First-principles data

According to PET-OMat-S (machine-learned potential), LuScTl2Se4 in P2/m, No. 10 has a volume per atom of 28 Å3/atom.
According to SevenNet-l3i5 (machine-learned potential), Nb2IrAl3 in P6_3/mmc, No. 194 has a volume per atom of 16 Å3/atom.